interstitial O near the a-HfO2/a-Al2O3 interface, d = 4.4 Å from interface 2 into a-HfO2, first shell: 1 Hf / 2 O (charge +2), 3 Hf (charge -2) by HISS (remark: one site in one model; shallow levels aren't counted) → stable charge state q at EF = EV (amorphous HfO2) 2 e, stable charge state at the CBM of amorphous HfO2 -2 e
clean GaN(10-10) surface, ordered monolayer of the phosphonic acid C2H7O3P (R-PO(OH)2 → RPO3H* + H*, R = ethyl, H* on a surface anion), molecules packed at 4.06 per nm², 2 to a cell by optB88-vdW on rev-vdW-DF2 geometries (remark: this kind of calculation missed its lab check; such changes were mostly too negative; protons moved, so the layer isn't quite the equation's product) → surface-dipole contribution to the work function change on coating (vacuum-level step, no band bending) 0.44 eV
clean Pd(111), N atom (in H6NSi3; bonded to 3 Si, and to Pd of the surface) of reacted trisilylamine (split into H6NSi3 (on Pd) and 3 × H (on Pd)), adsorption density 0.95 nm⁻² by RPBE ΔSCF on r2SCAN+rVV10 geometries (remark: not checked against measurements; other products may be lower) → shift in N 1s core ionisation energy (binding energy plus adsorbate-free surface work function) relative to nitrogen attached to 3 Si in SiH3(NSi2H6) gas -1.67 eV
amorphous In-Ga-Zn oxide (In:Ga:Zn = 5:1:3), Zn atom (bonded to 4 O at 1.98 to 2.05 Å), defect-free, quenched sample 5 by r2SCAN with semicore states (remark: such values missed their lab check; a learned potential made the glass; the sign means little, as η is near 1) → ⁶⁷Zn quadrupole coupling constant (C_Q) 16.8 MHz
Bi3SbTe6 (R-3m), interstitial Mo, an ordered alloy by DD-RSH-CAM → nearest-neighbor Mo-Te distance (charge state +3) 2.83 Å, nearest-neighbor Mo-Te distance (charge state +2) 2.84 Å, nearest-neighbor Mo-Sb distance (charge state 0) 2.76 Å
(2×1) Si(100) with one hydrogen atom chemisorbed on each atom of the surface dimers, etch step Br2(g) → Br (on a further Si and a further Si) + Br (on a further Si), with the surface's Si-Si parted (the first reaction of Br2 near the Si-Si back bond of (*Si)2SiBr2; once the site has reacted with 1 HBr), 1.18 nm² slab model by r2SCAN+rVV10 → transition-state shift in the cell's outward dipole moment, referenced to the surface before the step -0.43 e Å, change in outward dipole moment per cell from the initial surface to the adsorbed products -0.28 e Å
CoSi2(001)/Pca2_1-Hf0.5Zr0.5O2(001)/CoSi2(001) junction in short circuit with Si termination of both electrodes, 8 cation planes thick, ordered alloy, fluorite-type CoSi2 strained to fit the film, abrupt single-domain model, polarization counted from cubic fluorite, with 1/2 N added for each outermost cation at its top interface, polarized toward the top interface, at the interface that the polarization points away from by r2SCAN+rVV10 (remark: not checked against measurements; the electrode is strained by up to 5.1%) → distance between the film's outermost cation plane and the first electrode plane 2.83 Å, buckling of the interfacial electrode plane 0.10 Å, Bader charge summed over the near half of the electrode, per interface area 3.97 e/nm², mean O Bader charge (outermost O sites of the film) -1.50 e, z(outermost O) − z(outermost cations) in the film (z pointing outward) 1.21 Å
reaction H2O2 + SiH3(OH) → H2O + SiH2(OH)2 in aqueous solution, undissociated solutes at 1 mol L⁻¹ in pure water, no explicit solvent molecules by ωB97M-V/C-PCM//B3LYP-D4 (remark: checked against only a few measurements) → reaction Gibbs energy ΔrG at 25 °C -439.1 kJ/mol
dissociation of adsorbed MoCl5 into adsorbed MoCl4 and Cl on H-precovered Mo(321) (10.8 H atoms per nm²), lateral cell area: 1.11 nm² by harmonic transition-state theory on RPBE//rev-vdW-DF2 (remark: the saddle has no imaginary mode on a rigid slab; the layer rearranges into a higher form than its reference, and a lower one may exist; any barrier to entering the layer is left out; may be too fast, as any rise to the separated fragments isn't counted; further bonds break past the saddle) → base-10 logarithm of the reaction probability per incident gas molecule at 300 °C, if not blocked by the layer 0.0
the reaction H2O* → OH* + H* on Ru(0001) precovered with 3.1 Me-amd per nm², 1.59 nm² cell, Me-amd: N,N'-dimethylacetamidinate by rev-vdW-DF2 (remark: this method missed its lab check on clean surfaces' barriers; the clean surface's cell may differ in width) → ΔEa,app (covered − clean), with gas-phase reference states -0.21 eV
α-quartz SiO2(0001) at an F density of 9.7 per nm², A = 1.44 nm² per surface cell by r2SCAN+rVV10 → valence band maximum of the slab's upper half relative to vacuum -9.57 eV, vacuum-referenced CBM projected on the upper half of the slab -2.05 eV
Pd at an Ru site in a-Ru72B28, averaged over the different sites by RPBE on r2SCAN geometries (remark: not checked against measurements; a learned potential made the glass; some hops differ from the host atom's; sites were chosen for an easy hop of the host's atom) → Eb(solute–V_Ru), neighbouring pair, positive for attraction 0.36 eV
van der Waals heterostructure of monolayer ZrSe2 on polar monolayer In2S3 (α-In2Se3 structure), 1×1 on 1×1 supercell, polar layer strained to match, polarization pointing away from ZrSe2, which sits on the sixfold-coordinated side by rev-vdW-DF2 (remark: not checked against measurements; rough, as the gap is nearly or fully closed) → voltage of the top-side vacuum with respect to the bottom-side vacuum -1.359 V
near-interface N_O in an a-Al2O3/a-InGaZnO4 stack, site in the amorphous InGaZnO4 film, 0.6 Å off interface 2, bonds to 1 aluminum, 1 gallium and 1 indium by DFT-HSE06 (remark: one site in one model; its depth differs with its charge; this method missed its lab check) → isotropic hyperfine coupling constant A_iso of the 14N nucleus with the most spin density, charge state +4 38.3 MHz
In-Ga-Zn oxide (amorphous, 1:3:6 metal atomic ratio), O atom (bonded to 1 In, 1 Ga and 2 Zn; 3.33 Å from the defect) at an O vacancy (charge 0; the missing O was bonded to 1 Ga and 3 Zn; nearest metals Ga at 1.4 Å, Zn at 1.7 Å, Zn at 1.8 Å, Zn at 2.5 Å and Zn at 3.5 Å) by LAK on r2SCAN geometries (remark: such values missed their lab check; a learned potential made the glass) → ¹⁷O C_Q -2.67 MHz
an O vacancy holding one H in amorphous In-Ge oxide (In:Ge = 5:1), mean over sites, Fermi level at the conduction band minimum, against ½O2 and ½H2 by DFT-r2SCAN (remark: a learned potential made the glass; not checked against measurements) → formation energy in charge state +1 2.73 eV